First-principles data

At the ωB97M-V/SMD//B3LYP-D4 with 12 explicit outer waters level, [Ba(C₄H₄O₆)(OH)(H₂O)₅]⁻ in aqueous solution (dodecahedral, singlet, ligand bound by 2 carboxyl O, protonated at alcohol O ×2; ligand, in any protonation state: L-tartrate) shows a total IAO charge of the explicit outer hydration shell of -0.30 e.
At the ωB97M-V/SMD//B3LYP-D4 with 12 explicit outer waters level, aqueous [VO(C6H5O2)2(H2O)2]⁺ (octahedral, singlet, ligand bound by 2 phenolic O and 1 phenolic OH, protonated at coordinated phenolic O and phenolic O; ligand, in any protonation state: catecholate) shows a total IAO charge of the explicit outer hydration shell of 0.45 e.
According to ωB97M-V/SMD//B3LYP-D4 with 12 explicit outer waters, aqueous [La(H2PO4)2(H2O)6]⁺ (square antiprismatic, singlet, ligand bound by 2 phosphoryl O, protonated at phosphoryl O ×4; ligand, in any protonation state: phosphate) has a total IAO charge of the explicit outer hydration shell of 0.36 e.
At the ωB97M-V/SMD//B3LYP-D4 with 12 explicit outer waters level, [Mn(SO₄)₂(H₂O)₄]2- in aqueous media (octahedral, sextet, ligand bound by 2 sulfuryl O; ligand, in any protonation state: sulfate) shows a total IAO charge of the explicit outer hydration shell of -0.36 e.
At the ωB97M-V/SMD//B3LYP-D4 with 12 explicit outer waters level, the neutral complex [Pt(C₃H₄N₂)(OH)₄(H₂O)] in water (octahedral, singlet, ligand bound by 1 ring N, protonated at ring N; ligand, in any protonation state: pyrazole) shows a total IAO charge of the explicit outer hydration shell of -0.15 e.
At the ωB97M-V/SMD//B3LYP-D4 with 12 explicit outer waters level, the neutral complex [Fe(C₂H₃O₂)₃(H₂O)₃] in water (octahedral, sextet, ligand bound by 3 carboxyl O; ligand, in any protonation state: acetate) shows a total IAO charge of the explicit outer hydration shell of 0.02 e.
According to ωB97M-V/SMD//B3LYP-D4 with 12 explicit outer waters, the monocation [Ce(H₂PO₄)₂(H₂O)₆]⁺ in water solution (square antiprismatic, doublet, ligand bound by 2 phosphoryl O, protonated at phosphoryl O ×4; ligand, in any protonation state: phosphate) has a total IAO charge of the explicit outer hydration shell of 0.28 e.
According to ωB97M-V/SMD//B3LYP-D4 with 12 explicit outer waters, the monocation [Bi(C₂H₃O₂)(OH)(H₂O)₄]⁺ in water solution (pentagonal pyramidal, singlet, ligand bound by 1 carboxyl O; ligand, in any protonation state: acetate) has a total IAO charge of the explicit outer hydration shell of 0.23 e.